DFT results

The neutral C vacancy (V_C) in Hf3SiC (Cmcm) (30-atom supercell) was studied in DFT-HSE06, where its electronic density of states near the Fermi level (within about 0.4 eV) equals 0.411 states/eV per atom.
Cd at the Au position (Cd_Au) in Sr2AuGe3 (Fmmm) (1 of 4 replaced) was studied in DFT-r2SCAN, where its energy of substitution equals 1.21 eV.